{"formula": "Cl_O in orthorhombic Hf₀.₅Zr₀.₅O₂ between TiN(111) electrodes with 5.6 extra O per nm²", "case": "distance to the outermost electrode plane 1.5 Å, interface 1, neighbours: 2 Hf, 3 Ti, sheet density 6.3×10¹³ cm⁻²", "xc": "PBEsol", "remark": "one site in one model; not checked against measurements", "E_f at the electrode's E_F (Cl₂ and O₂ molecule references) [eV]": 4.89}
{"formula": "N_O in the TiN(001)/m-HfO₂(010)/TiN(001) stack", "case": "interface 1, m-HfO₂ side, 7.0 Å from the electrode's surface plane, site bonded to 3 Hf, 9.4×10¹³ /cm²", "xc": "LAK", "remark": "one site in one model; includes a wider rearrangement of the stack; not checked against measurements", "E_f at the electrode's E_F (N₂ and O₂ molecule references) [eV]": 2.24}
{"formula": "interstitial N in a stack of monoclinic HfO2(010) between W(110) electrodes with 5.6 more O per nm²", "case": "distance to the outermost electrode plane 1.7 Å, interface 1, sheet density 9.4×10¹³ cm⁻²", "xc": "HSE06", "remark": "one site in one model; the defect moves or rebonds away from this site; not checked against measurements", "E_form (E_F = electrode Fermi level, μ referenced to molecular N₂) [eV]": -1.13}
{"formula": "interstitial hydrogen in an a-ZrO₂ stack contacted on both sides by TiN(001) electrodes, with an O excess of 5.2 nm⁻²", "case": "distance to the outermost electrode plane 2.0 Å, interface 1, sheet density 8.6×10¹³ cm⁻²", "xc": "r²SCAN", "remark": "one site in one model; not checked against measurements", "E_form (E_F = electrode Fermi level, μ referenced to molecular H₂) [eV]": 0.05}
{"formula": "Mo-site La in the Mo(110)/a-Al₂O₃/Mo(110) junction enriched in O by 6.2 atoms/nm²", "case": "electrode plane in contact with the oxide, interface 1, first shell of 6 Mo + 3 O, defect coverage 8.9×10¹³ cm⁻²", "xc": "PBEsol", "remark": "one site in one model; not checked against measurements", "formation energy at the electrode's Fermi level (against double hcp La and bcc Mo) [eV]": -1.78}
{"formula": "an O vacancy in a stack of amorphous HfO2 between TaN(001) electrodes with 4.8 more O per nm²", "case": "7.9 Å from the electrode's outer plane at interface 1, in the amorphous HfO2, at a site bonded to 4 Hf, 8.0×10¹³ per cm²", "xc": "HSE06", "remark": "one site in one model; only metastable here; not checked against measurements", "E_form (E_F = electrode Fermi level, μ referenced to molecular O₂) [eV]": 5.96, "O scavenging energy, site to pre-existing electrode N vacancy (negative if favorable) [eV]": 4.41, "reaction energy for moving this site's oxygen atom to the nearer interface (negative = exothermic) [eV]": 2.76}